thermal ALD of Rh on Rh(100) from Rh(acac)(CO)2, then SiH4, doses: 10 Pa for 2 s then 100 Pa for 10 s, with 5 s purges, acac: acetylacetonate; a mean-field microkinetic model on rev-vdW-DF2 (worse than guessing on published processes) (remark: this model missed its lab check; the model has no sink for the precursor's carbon, so any that stays limits growth; saturation is unsure, as dense layers rebuild the surface; no growth of Rh, with solid Si favoured; that may be false, as this functional puts deposition too far uphill); net Rh GPC at 100 °C: 0.00 atoms/nm²; net Rh GPC at 200 °C: 0.00 atoms/nm²; net Rh GPC at 300 °C: 0.00 atoms/nm²; net Rh GPC at 400 °C: 0.00 atoms/nm²